| Formula | Space group | Functional | Largest atomic moment [μB] | Magnetisation [T] | Lead of parallel spins over the best other order [meV per magnetic atom] | experimental value |
|---|---|---|---|---|---|---|
| MnFeAsO6 | P42nm | r2SCAN+U | 3.96 | 0.00 | -16 | - |
| CrCl2 | P21/m | r2SCAN+U+rVV10 | 3.38 | 0.00 | -49 | CrCl2 (distorted rutile, Pnnm): ordered moment 3.86 μB (for Cr) |